Simulation summary

Ni2Co2AsP (space group Imma, orthorhombic) by DFT-r2SCAN => ρ 8.155 g/cm3, average nearest-neighbor distance 2.200 Å, cell length a 4.948 Å, b lattice parameter 4.980 Å, unit cell dimension c 11.28 Å, average nearest-neighbor distance around P (CN = 5) 2.197 Å
Y4S (space group R-3m, rhombohedral) by MACE-MPA-0 (machine-learned potential) (remark: without LO-TO splitting) => highest Γ-point phonon frequency 274 cm-1
AgRu4Nb3 (space group I4/mmm, tetragonal) by DFT-r2SCAN (remark: doubtful) => electrical resistivity at 300 K 36.7 μΩ·cm
MnLaSbO6 (space group P312, trigonal), -3% biaxial strain in the (10-10) plane, other dimensions held by MACE-MPA-0 (machine-learned potential) (remark: without LO-TO splitting) => highest Γ-point phonon frequency 709 cm-1
Cu2MgGeSe4 (space group I-42m, tetragonal) by DFT-r2SCAN (remark: without LO-TO splitting) => highest Γ-point phonon frequency 290 cm-1
MgTiAuLi (space group F-43m) by TM => hole effective mass (harmonic mean over directions) 1.437 m₀
BeMgSi2P4 (space group I-4) by PET-MAD-S 1.6 (machine-learned potential) => ΔHf -0.44 eV atom⁻¹
Rb4Na2AsP (space group P-6m2) by DFT-HSE06 => theoretical Eg 0.71 eV
Y2BaO2 (space group I4/mmm, tetragonal) by BLYP => mean atomic volume 29.4 Å^3/atom
Hg7S4Se3 (space group R3m, rhombohedral) by Stillinger-Weber (force field) => elastic stiffness constant C44 19.50 GPa, VRH Poisson's ratio 0.341, polycrystalline longitudinal sound velocity 3.354 km s⁻¹, polycrystalline transverse sound velocity 1.650 km s⁻¹, Debye temperature ΘD from the average sound velocity 185.3 K
SrLa2S2F4 (space group I4/mmm), +0.5% biaxial strain in the (001) plane by HISS+SOC => theoretical direct band gap 3.102 eV, energy relative to the unstrained structure 0.453 meV/atom, ⟨σ∥⟩ (tension positive) 0.797 GPa
BaZrSb2O8 (space group P-3m1) by DFT-PBEsol (remark: without LO-TO splitting) => highest Γ-point phonon frequency 897 cm-1